An O atom (bonded to 2 In, 1 Ga and 1 Zn; 3.85 Å from the defect) at interstitial H (charge +1; as a hydroxyl; nearest metals Zn at 2.3 Å, Zn at 2.4 Å, Zn at 2.5 Å, In at 2.5 Å and In at 2.7 Å) in a-InGaZnO4 was studied in r²SCAN (remark: such values missed their lab check; a learned potential made the glass), where its ¹⁷O quadrupole coupling constant (C_Q) equals -1.64 MHz and its electric-field-gradient (EFG) asymmetry η equals 0.47.